When La3CuSnSe7 (P63) is calculated with r2SCAN+rVV10, the formation energy per atom is -1.7 eV atom⁻¹. We ran r2SCAN on Fe5Pd4 (#139) and found that its formation energy per atom is -0.1 eV atom⁻¹. When Ac2BiTe (#59) is calculated with r2SCAN, the formation energy per atom is -1.6 eV atom⁻¹. We ran r2SCANh on YSbTe (Pnma) and found that its formation energy per atom is -1.3 eV atom⁻¹. We ran r2SCAN on PbNi2InO6 (R3) and found that its formation energy per atom is -1.2 eV atom⁻¹. We ran HSE06+D3 on Zn5Se4S (R3m) and found that its formation energy per atom is -0.9 eV atom⁻¹. We ran HSE06 on AgCd2GaO4 (#82) and found that its formation energy per atom is -1.1 eV atom⁻¹. We ran r2SCAN on Pd8GeTe2 (#167) (non-spin-polarized) and found that its formation energy per atom is -0.3 eV atom⁻¹.